DFT results

DD-PBE0 on HSE06 geometries run on zircon (ZrSiO4), F–H complex (F_O–H_i), charge +1, spin 1/2, about C1 symmetry (remark: this charge is never the stable one) finished: total net spin on fluorine atoms = 0.04 electrons, total net spin on hydrogen atoms = 0.01 electrons, total net spin on oxygen atoms = 0.19 electrons, total net spin on silicon atoms = 0.02 electrons, total net spin on zirconium atoms = 0.75 electrons
r²SCAN on HSE06 geometries run on polar orthorhombic HfO2 (Pca21, no. 29), F–Sc complex (FO–ScHf), charge +1, spin 1/2, on the O site with 3 Hf at a mean 2.10 Å, about C1 symmetry (remark: a lower, rearranged state exists; the electron may be partly the host's own) finished: total net spin on fluorine atoms = 0.00 electrons, total net spin on hafnium atoms = -0.03 electrons, total net spin on oxygen atoms = 1.04 electrons, total net spin on scandium atoms = -0.01 electrons
r²SCAN on HSE06 geometries run on monoclinic Ga2O3, F–Mg complex (FO–MgGa), charge +1, spin 1/2, on the O site with 3 Ga at a mean 1.91 Å and the Ga site with 6 O at a mean 2.00 Å, about C1 symmetry finished: total net spin on fluorine atoms = 0.00 electrons, total net spin on gallium atoms = -0.02 electrons, total net spin on magnesium atoms = 0.00 electrons, total net spin on oxygen atoms = 1.02 electrons
PBEsol on HSE06 geometries run on sinoite (Si2N2O), F–O complex (FO–ON), charge +1, spin 1/2, about C1 symmetry (remark: this charge is never the stable one) finished: total net spin on fluorine atoms = 0.12 electrons, total net spin on nitrogen atoms = 0.15 electrons, total net spin on oxygen atoms = 0.15 electrons, total net spin on silicon atoms = 0.57 electrons
r²SCAN on HSE06 geometries run on quartz (SiO2) (P3221, no. 154), S–F complex (S_O–F_i), charge 0, spin 1/2, about C1 symmetry finished: total net spin on fluorine atoms = 0.00 electrons, total net spin on oxygen atoms = 0.18 electrons, total net spin on sulfur atoms = 0.81 electrons, total net spin on silicon atoms = 0.01 electrons